Simulation summary

PBEsol gives a two-dimensional crystal of PtOF2 an electron affinity of 8.1 eV. TASK gives the (010) surface of Ga2Al2NP3 [Cm] (7.3 Å film) an electron affinity of 3.4 eV. LDA predicts that a sheet of CaOBr [C2/m] (1 layer) has an electron affinity of 5.2 eV. LDA predicts that the (001) surface of Li2SnF6 [P42/mnm] (9.2 Å film) has an electron affinity of 3.8 eV. r²SCAN predicts that the (11-20) surface of ZnMoF6 [R-3] (10.4 Å film) has an electron affinity of 6.1 eV. r²SCAN predicts that the (110) face of chalcopyrite zinc germanium dinitride (9.6 Å film) has an electron affinity of 4.3 eV. r²SCAN predicts that the (11-20) face of rhombohedral ZnHgO2 [No. 166] (6.4 Å film) has an electron affinity of 4.2 eV. When TiO2 (anatase, I41/amd) is measured, the electron affinity is 4.1 eV (conduction band minimum relative to vacuum). HSE06 predicts that the (101) face of anatase titania (3.5 Å film) has an electron affinity of 4.1 eV. r²SCAN predicts that a two-dimensional crystal of TiHfSe4 has an electron affinity of 5.4 eV. HISS gives the (100) face of monoclinic K2HOCl [No. 11] (12.1 Å film) an electron affinity of 0.6 eV. PBEsol predicts that the (001) face of trirutile Bi2MgO6 (9.8 Å film) has an electron affinity of 6.6 eV. r²SCAN gives the (010) face of monoclinic Zn2Hg2S3Se [No. 8] (4.0 Å film) an electron affinity of 3.8 eV. r²SCAN predicts that the (100) face of tetragonal TlLi2AsS4 [No. 121] (13.2 Å film) has an electron affinity of 4.3 eV. HISS predicts that the (001) face of scheelite-type scandium orthovanadate [No. 88] (7.9 Å film) has an electron affinity of 4.8 eV. BEEF-vdW gives the (010) face of monoclinic HgCu2GeS3Te [No. 8] (4.0 Å film) an electron affinity of 4.5 eV. r²SCAN+D3(BJ) gives a two-dimensional crystal of trigonal Y2CI2 [No. 164] (3 layers) an electron affinity of 4.5 eV. r²SCAN+D3(BJ)+SOC predicts that a two-dimensional crystal of monoclinic Zr2Hf3S4Se6 [No. 8] (1 layer) has an electron affinity of 5.1 eV. r²SCAN+D3(BJ) predicts that Hg substituting for In (site 3 of 6) in a sheet of Ga2In6TeSe7 (1 in 12) has an electron affinity of 5.7 eV. HSE06 predicts that the (010) face of monoclinic GaIn4PAs4 [No. 8] (4.2 Å film) has an electron affinity of 3.3 eV. HSE06+D3 gives a sheet of PtSSe [R-3m] (2 layers) an electron affinity of 4.7 eV. PBEsol gives the (10-10) surface of CoAlF6 [R-3] (4.3 Å film) (remark: doubtful: the cells may differ in a second way, such as a distortion that only some of them made, so their differences needn't come from the stated change) an electron affinity of 8.0 eV. HSEsol+SOC predicts that the (100) face of tetragonal AuAsO4 [No. 82] (9.0 Å film) has an electron affinity of 5.7 eV. r²SCAN+D3(BJ) predicts that the (11-20) face of hexagonal AlYCO [No. 186] (8.6 Å film) has an electron affinity of 2.0 eV. TASK predicts that a two-dimensional crystal of hexagonal lead monoxide (PbO) [No. 186] (4 layers) (remark: doubtful) has an electron affinity of 1.1 eV.